{"formula": "FePtNi2", "sg": "Pmmm", "case": "(110) surface, 8.4 Å film", "xc": "DFT (LDA)", "remark": "doubtful: it includes the strain energy of another functional's geometry", "surface energy [J/m²]": 2.5}
{"formula": "ZrTiSi2", "sg": "Pmc21", "case": "(010) surface, 15.4 Å film", "xc": "DFT-PBEsol", "surface energy [J/m²]": 2.5}
{"formula": "GeSiCSn", "sg": "P3m1", "case": "(11-20) surface, 5.6 Å film", "xc": "DFT (LDA)", "remark": "doubtful: it includes the strain energy of another functional's geometry", "surface energy [J/m²]": 1.2}
{"formula": "zinc-blende InP", "sg": "F-43m", "case": "(110) surface, 8.4 Å film", "experimental value": "surface energy = 0.86 J/m² ((110) face, fracture surface energy)", "xc": "DFT (LDA)", "remark": "doubtful: it includes the strain energy of another functional's geometry", "surface energy [J/m²]": 0.8}
{"formula": "CaGaN", "sg": "P4/nmm", "case": "(100) surface, 3.5 Å film", "xc": "PET-MAD-S 1.6 (machine-learned potential)", "surface energy [J/m²]": 1.0}
{"formula": "TiNbO4(100) slab", "sg": "I-4m2, No. 119", "case": "5.9 Å film", "xc": "revPBE", "remark": "doubtful: it includes the strain energy of another functional's geometry", "surface energy [J/m²]": 0.6}
{"formula": "Ni4As3Bi(100) slab", "sg": "Imm2, No. 44", "case": "7.3 Å film", "xc": "PET-OMat-S (machine-learned potential)", "surface energy [J/m²]": 0.7}
{"formula": "zinc-blende InSb(110) slab", "sg": "F-43m, No. 216", "case": "9.4 Å film", "xc": "DFT-PBE", "surface energy [J/m²]": 0.4}
{"formula": "ferroelectric orthorhombic ZrO2(100) slab", "case": "5.3 Å film", "experimental value": "ZrO2 (monoclinic, P21/c): mean surface energy = 2.9 J/m² (surface enthalpy, hydrated surface, averaged over facets, calorimetry on nanoparticles)", "xc": "DFT (LDA)", "remark": "doubtful: it includes the strain energy of another functional's geometry", "surface energy [J/m²]": 1.6}
{"formula": "GeSe2", "sg": "Fdd2", "case": "(100) surface, 6.9 Å film", "xc": "PET-OMat-S (machine-learned potential)", "surface energy [J/m²]": 0.3}
{"formula": "TiNiGe2(100) slab", "sg": "Pmn21, No. 31", "case": "3.9 Å film", "xc": "DFT-PBEsol", "surface energy [J/m²]": 1.3}
{"formula": "TiNiSi2", "sg": "Pmn21", "case": "(100) surface, 7.6 Å film", "xc": "DFT-PBEsol", "surface energy [J/m²]": 1.6}
{"formula": "AuPdSn2(11-20) slab", "sg": "P-3m1, No. 164", "case": "4.2 Å film", "xc": "DFT-PBE", "surface energy [J/m²]": 0.6}
{"formula": "TiPtSi2(100) slab", "sg": "Pmn21, No. 31", "case": "4.0 Å film", "xc": "PET-OMat-S (machine-learned potential)", "surface energy [J/m²]": 1.1}
{"formula": "NbP(110) slab", "sg": "I41md, No. 109", "case": "7.1 Å film", "xc": "DFT (r2SCAN)", "surface energy [J/m²]": 2.3}
{"formula": "fcc Ag(111) slab", "case": "7.0 Å film", "experimental value": "Ag (Fm-3m): mean surface energy = 1.14 J/m² (crystal-vapour)", "xc": "EAM (force field)", "surface energy [J/m²]": 0.6}
{"formula": "W2CO", "sg": "P3m1", "case": "(11-20) surface, 7.3 Å film", "xc": "DFT-PBEsol", "surface energy [J/m²]": 1.0}
{"formula": "YScAlN3(100) slab", "sg": "C2/m, No. 12", "case": "4.8 Å film", "xc": "DFT (LDA)", "remark": "doubtful: it includes the strain energy of another functional's geometry", "surface energy [J/m²]": 2.6}
{"formula": "PdAu2(001) slab", "sg": "I4/mmm, No. 139", "case": "17.8 Å film", "xc": "PET-MAD-S 1.6 (machine-learned potential)", "surface energy [J/m²]": 1.1}
{"formula": "InGa5As6(10-10) slab", "sg": "P31m, No. 157", "case": "18.2 Å film", "xc": "DFT-PBEsol", "surface energy [J/m²]": 0.6}
{"formula": "GaAlSb2", "sg": "R3m", "case": "(11-20) surface, 13.0 Å film", "xc": "DFT-PBEsol", "surface energy [J/m²]": 0.6}
{"formula": "BaSrO2", "sg": "P4/mmm", "case": "(110) surface, 10.9 Å film", "xc": "WC", "remark": "doubtful: it includes the strain energy of another functional's geometry", "surface energy [J/m²]": 0.4}
{"formula": "B2NP(11-20) slab", "sg": "R3m, No. 160", "case": "8.7 Å film", "xc": "DFT (r2SCAN)", "surface energy [J/m²]": 0.5}
{"formula": "wurtzite GaAs", "sg": "P63mc", "case": "(10-10) surface, 3.4 Å film", "experimental value": "GaAs (zinc-blende, F-43m): surface energy = 0.86 J/m² ((110) face)", "xc": "DFT (LDA)", "surface energy [J/m²]": 0.6}